Simulation summary

crystal	system	method	effective coordination number (ECN) of Fe	mean interatomic distance from Fe to its bonded neighbors [Å]	effective coordination number (ECN) of Hf	mean interatomic distance from Hf to its bonded neighbors [Å]	effective coordination number (ECN) of O	mean interatomic distance from O to its bonded neighbors [Å]
polar orthorhombic (Pca21) HfO$_2$ with Fe on 18.8% of the cation sites and compensating vacancies on 4.69% of the O sites	unstressed, disorder represented by a single Hf$_{26}$Fe$_6$O$_{61}$ quasirandom cell	r2SCAN+rVV10	5.3	2.021	6.5	2.118	3.3	2.102
HfO$_2$:Fe (12.5 cat%) in the monoclinic P21/c phase with compensating V_O on 3.12% of sites	unstressed, disorder represented by a single Hf$_{28}$Fe$_4$O$_{62}$ quasirandom cell	r2SCAN+rVV10	5.1	1.995	6.5	2.116	3.3	2.103